DFT results

Al6CrHf (P4/mmm) by MACE-MPA-0 (machine-learned potential) => enthalpy of formation -0.2 eV per atom
AlCoNbRu (Pmmm) by HSE06 => magnetic moment 0.3 μ_B/atom
As2GaIn (P3m1) by mBJ => computed bandgap 0.6 eV; vs experiment: Ga0.5In0.5As (alloy): band gap 0.8 eV (polycrystal, 100 K, direct, n = 5e16 to 2.5e18 cm-3, photoconductivity)
CoFe6W (Fmmm) by HISS => mean density of states in a window of roughly ±0.2 eV centred on EF 0.428 states/eV per atom, electron spin polarization in an energy window around EF -4.25 %, largest local magnetic moment (spin contribution) 3.033 μ_B
SbB4N5 (I-4) by HSE06 => computed bandgap 0.8 eV
Si4TaTi (P2/c), +1.5% (100) biaxial strain, out-of-plane dimension fixed by r²SCAN => mean density of states in a window of roughly ±0.4 eV centred on EF 0.286 states/eV per atom, E_strain 8.019 meV atom⁻¹, mean in-plane normal stress in the tension-positive convention 5.773 GPa
AgP3Pt4Sr2 (P-4m2) by PET-MAD-S 1.6 (machine-learned potential) => enthalpy of formation -0.8 eV per atom
In3LaAs2 (P-3m1) by PBEsol => optical reflectance for 589 nm light 64.87 %, index of refraction at 589 nm 2.198, k at 589 nm 3.847, index of refraction at 193 nm 0.687, k at 193 nm 2.227
Ta (Fm-3m) by PBEsol+SOC => mean density of states in a window of roughly ±0.2 eV centred on EF 1.365 states/eV per atom, ⟨vF⟩ 5.085 10⁵ m/s
GeMn5 (R32) by PBEsol (remark: not the ground state) => B0 241 GPa
Pb2MgHgS4 (Pmm2) by PBEsol => volume per atom 22 Å³/atom
FeRh4Zr (F-43m) by r²SCAN => mean density of states in a window of roughly ±0.2 eV centred on EF 1.030 states/eV per atom, electron spin polarization in an energy window around EF -43.51 %, largest local magnetic moment (spin contribution) 3.478 μ_B